Simulation summary

compound & space group & case & theory & remark & result \\
\hline
restructured a-SiO$_2$ with OH groups after adsorption of 2.8 HCl molecules per nm² & - & 1.45 nm² cell & r²SCAN+rVV10 & a rebuilt layer, which a real surface needn't reach; from a provisional projection; one patch of a glass that a learned potential made & initial-state average ICOHP of the back bonds to Si left unbroken, for surface O that gains 1 added H neighbours -8.69 eV; mean ICOHP per intact O–Si back bond in the modified surface, surface O carrying 1 added H -9.05 eV \\
a single Rh adatom at an A step (with a square microfacet) of Ru(0001) & - & - & r²SCAN+rVV10 & the slab's magnetism may be an artefact & E$_{step}$ − E$_{terrace}$ (adatom at the lower step edge) -1.124 eV \\
gaseous AsCl2(SH)⁺ & - & doublet, cation of: dichloro(sulfanyl)arsine & ωB97X-D3(BJ) & - & highest Hirshfeld atomic spin density on any Cl atom 0.15; Hirshfeld spin population on the sulfanyl ligand 0.30 \\
cubic BP & - & N$_{\mathrm{P}}$, neutral & HSE06 (partly with r²SCAN force constants) + T-matrix and Boltzmann transport & the same calculation in r2SCAN missed its lab check & defect concentration for a 10% reduction in lattice thermal conductivity at room temperature 2.6e+19 cm^-3; defect concentration for a 50% reduction in lattice thermal conductivity at room temperature 4.4e+20 cm^-3 \\
β-Ga2O3 & C2/m & Pb on Ga's site, in its lowest form at each charge & DD-r²SCAN & not checked against measurements & ε(-1/+1) − E$_v$ 4.21 eV; shift per unit pressure of the (+1/-1) defect level measured from the valence band edge, E$_T$ − E$_V$ 28 meV/GPa; pressure coefficient of E$_C$ − ε(+1/-1) 16 meV/GPa \\
gas-phase dissociative ionization e⁻ + BMeF2 → BF2 + CH3⁺ + 2 e⁻ & - & - & r²SCAN-D4//ωB97X-D3(BJ) & not checked against measurements & thermochemical threshold at 0 K 14.51 eV \\
gaseous RuCp(CO)⁻ & - & triplet, anion of: carbonyl(cyclopentadienyl)ruthenium & ωB97X-D3(BJ) & - & shortest central atom–ligand distance d(Ru–C) 1.818 Å; max. central atom-ligand distance d(Ru-C) 2.335 Å; angle between the Ru–C bond and the Ru–Cp centroid vector 137 deg \\
Si(001)-2×1 with adsorbed H on all spectator sites & - & band of the rock of SiH3 bonded to Si (2 modes per cell) at the reacting site after the step Si2H6(g) → Si2H5* + H* (at the two atoms of one dimer (bare Si and bare Si)), 2.4 nm² cell & rev-vdW-DF2 & the product may have lower forms & intensity-weighted average harmonic wavenumber 492 cm-1 \\